crystal  symmetry  system  method  remark  result
MnP-type nickel monogermanide  -  uniaxial [001] strain of +2%, laterally clamped  HSEsol  -  electronic DOS in a window of about ±0.2 eV centered on the Fermi energy 0.203 states/eV per atom; strain energy 3.301 meV atom⁻¹; stress along the uniaxial loading direction (positive for tension) 4.226 GPa
LuZr3N4  Cmmm  -  r²SCAN  -  electronic DOS in a window of about ±0.2 eV centered on the Fermi energy 0.263 states/eV per atom
barium titanium arsenide (BaTiAs2)  P63/mmc  biaxially strained by +3.6% in the (0001) plane, cell otherwise fixed  HISS  -  electronic DOS in a window of about ±0.2 eV centered on the Fermi energy 0.106 states/eV per atom; strain energy 26.95 meV atom⁻¹; mean in-plane normal stress in the tension-positive convention 4.695 GPa
Ga2NSb  Pmc21  P = 8 GPa  r²SCAN  -  electronic DOS in a window of about ±0.2 eV centered on the Fermi energy 0.162 states/eV per atom
Heusler MnFe2Ga  -  -  rSCAN  not the ground state  electronic DOS in a window of about ±0.2 eV centered on the Fermi energy 0.890 states/eV per atom; Fermi-surface average of vF 2.691 10⁵ m/s; spin polarization P close to the Fermi level -46.65 %; maximum local spin moment 2.769 Bohr magnetons
ordered Ga0.25In0.75As  P2/m  P = 1.5 GPa  r²SCAN  -  electronic DOS in a window of about ±0.2 eV centered on the Fermi energy 0.349 states/eV per atom
niobium selenide (Nb3Se)  Pm-3n  -  GGA-PBEsol  -  electronic DOS in a window of about ±0.2 eV centered on the Fermi energy 0.626 states/eV per atom
Nb2TiMo  Cmm2  -  HSE  -  electronic DOS in a window of about ±0.2 eV centered on the Fermi energy 0.993 states/eV per atom; Fermi-surface average of vF 3.745 10⁵ m/s
intermetallic Hf2V3Co  R-3m  -  optPBE-vdW  -  electronic DOS in a window of about ±0.2 eV centered on the Fermi energy 0.862 states/eV per atom
SnCSi  Imm2  -  OFR2  -  electronic DOS in a window of about ±0.2 eV centered on the Fermi energy 0.205 states/eV per atom
BaRu2BP  I4mm  -  HSE  -  electronic DOS in a window of about ±0.2 eV centered on the Fermi energy 0.115 states/eV per atom
HfZrCSe  P-6m2  lattice parameters set to HfZrCS values  GGA-PBEsol  -  electronic DOS in a window of about ±0.2 eV centered on the Fermi energy 0.163 states/eV per atom